DFT results

Within DFT-HSE06, a sheet of S4 Sn1 Zr1 [P2/m] (4-layer slab) is found to have a calculated smallest direct gap of 1.662 eV.